DFT results

According to HSE06 on r2SCAN geometries, a Zn atom (bonded to 3 O and 1 H; to 3 O without the defect; 1.75 Å from the defect) at interstitial H (charge -1; as H on metal; nearest metals Zn at 1.7 Å, Zn at 1.8 Å, Ga at 3.3 Å, In at 3.5 Å and In at 3.6 Å) in low-density non-crystalline InGaZnO4 (mass density 5.24 g/cm³) (remark: such values missed their lab check; a learned potential made the glass; usually not the lowest form at this charge; includes a lasting rearrangement of the glass) has a zinc-67 quadrupolar coupling C_Q of 17.5 MHz.

According to LAK on r2SCAN geometries, a Zn atom (bonded to 4 O at 1.89 to 2.03 Å) (the lower in coupling of 2 such) in amorphous In-Ga-Zn-O (In:Ga:Zn = 1:3:6) (defect-free, quenched sample 3) (remark: such values missed their lab check; a learned potential made the glass) has a zinc-67 quadrupolar coupling C_Q of -22.3 MHz.